DFT results

* NaAgO (space group I4/mmm), -2% uniaxial strain along [001]: GGA-PBE static dielectric constant 6.8